Computed values

Formula, Symmetry, System, Method, Result, observed
K3Ta2NbS9, P4/mmm, -, r²SCAN+D3(BJ)-ATM, density of states within about 0.4 eV of the Fermi energy 0.276 states/eV per atom, -
WMo3, Cmmm, "-4.5% uniaxial strain along [010], other dimensions held", r2SCAN, calculated band gap 0.00 eV, -
Na2Ba6BiAsO12, R-3, -, MACE-MPA-0+D3(BJ) (machine-learned potential), lowest q = 0 optical phonon frequency ν_opt (minus sign if imaginary) 78.51 cm-1, -
AgGaS2, P-6m2, -, LDA, formation enthalpy -0.21 eV atom⁻¹, "AgGaS2 (I-42d): formation enthalpy = -302.8 kJ/mol, or -0.7846 eV/atom (298 K, EMF)"
SnSi3Ge4, R3m, -3.6% biaxial strain in the (10-10) plane, GFN1-xTB (tight binding), average volume per atom 23.2 Å³/atom, -
FeSb, P6_3/mmc, spins alternating (0001) planes, PBEsol, density of states within about 0.4 eV of the Fermi energy 1.281 states/eV per atom; maximum local spin moment 0.000 Bohr magnetons; energy difference E − E(FM start) 114.8 meV per Fe atom, -
rock-salt YS, Fm-3m, -, PBE, density of states within about 0.2 eV of the Fermi energy 0.460 states/eV per atom; Fermi velocity averaged over the Fermi surface 8.636 10⁵ m/s, -
MoSi2-type OsAl2, -, -1.6% biaxial strain in the (001) plane, PET-OMAD-S (machine-learned potential), average volume per atom 13.5 Å³/atom, -